the reaction MoOF4(g) + 5/2 SiH(CH3)3(g) → Mo(s) + 2 SiF(CH3)3(g) + 1/2 SiF4(g) + CO(g) + 5/2 H2(g) + 1/2 CH4(g) by RPBE//rev-vdW-DF2 (remark: this method missed its lab check, putting depositions too far uphill) → electronic contribution to the reaction energy -1.31 eV, reaction free energy at 200 °C with each gas at 1 bar -3.31 eV, reaction free energy at 300 °C with each gas at 1 bar -3.66 eV, reaction free energy at 400 °C with each gas at 1 bar -4.01 eV
otherwise H-passivated (110) surface of Si, band of the bend of SiH bonded to three Si (8 modes per cell) at the reacting site after the step SiHCl3(g) → SiCl3* + H* (at two bonded surface atoms (bare Si and bare Si)), cell area 1.3 nm² by DFT-PBEsol (remark: not checked against measurements; the product may have lower forms; rough, from few k-points) → IR intensity per cell summed over both in-plane directions 2100 km/mol
a-InGaZnO₄ model prepared by cooling at 270 K/ps, O atom (neighbours Ga at 1.87 Å (which has 4 O), In at 2.12 Å (4 O), In at 2.16 Å (5 O); 2.61 Å from the defect) at an O vacancy holding one H (charge +1; as H on metal; the missing O was bonded to 2 In, 1 Ga and 1 Zn; nearest metals Ga at 1.8 Å, In at 2.2 Å, In at 2.3 Å, Zn at 2.4 Å and In at 3.6 Å) by DFT-r2SCAN (remark: such values missed their lab check; a learned potential made the glass) → ¹⁷O quadrupole coupling constant (C_Q) 6.82 MHz, η (EFG) 0.18
a-Al₂O₃ (7.2 OH/nm²), reaction O-H* + WCl5 → O-WCl4* + HCl at a full inhibitor layer of bis(dimethylamino)dimethylsilane (bound by SiMe2(NMe2)2 + H* → SiC4H12N* + C2H7N; 1.8 per nm²), less one molecule per cell,, 1.11 nm² supercell by r2SCAN+rVV10 (remark: not checked against measurements; one patch of a glass that a learned potential made; the slab has a lower form) → transition-state energy referenced to the reactants at infinite separation -1.32 eV, surface reaction barrier starting from the adsorbed state 0.63 eV, ΔE_TS, inhibited minus uninhibited surface, each at its best site 0.08 eV, reaction energy with the products still adsorbed, referenced to the separated reactants -2.05 eV, reaction energy from the separated reactants to the separated products -1.64 eV
a-SiO₂ (4.1 OH/nm²), reaction O-H* + MoCp2H2 → O-MoH(C5H5)2* + H2 (MoCp2H2 = bis(cyclopentadienyl)dihydridomolybdenum) at a full inhibitor layer of (dimethylamino)trimethylsilane (bound by SiMe3(NMe2) + H* → SiC3H9* + C2H7N; 2.8 per nm²), cell footprint 1.45 nm², gas pressure set to 10 Pa by transition-state theory on HSE06-D3(BJ)//r2SCAN+rVV10 (remark: not checked against measurements; from a constrained structure, not a true saddle; one patch of a glass that a learned potential made; the slab has a lower form; with estimated vibrations) → log10 of the first-order rate constant for reaction of the adsorbed species, in s⁻¹, at 250 °C -24.0
single Sn atom on unsupported 1H-phase WSe₂ monolayer with a W vacancy and three of the Se atoms bonded to it also missing, cut from the upper face by rev-vdW-DF2 on r2SCAN+rVV10 geometries (remark: not checked against measurements; assumes that the spin changes freely; leaving the opening costs more) → permeation barrier through the sheet from the upper side, relative to the adsorption site where the atom lands 0.57 eV, through-sheet diffusion barrier from below, starting at the landing site 0.69 eV
a free-standing (100) film of 7 cation layers cut from polar orthorhombic (Pca21) HfO2, polar axis c, bare by r2SCAN on r2SCAN+rVV10 geometries (remark: not checked against measurements) → E_surf (mean of both faces) 1.7 J m⁻², E_rel (reference: bulk monoclinic P21/c) 445.6 meV per cation, total energy of the corresponding bulk phase relative to the bulk m-phase (P21/c) 61.7 meV per cation, magnitude of the vacuum potential step across the slab 0.01 eV
Ti₈C₅ (space group R3̄m) by optB88-vdW//rev-vdW-DF2 (remark: not checked against measurements) → E_form -0.8 eV atom⁻¹